First-principles data

When intermetallic Ti5Ir (Cmmm) is calculated with r²SCAN, the net moment is 0.00 μB per atom.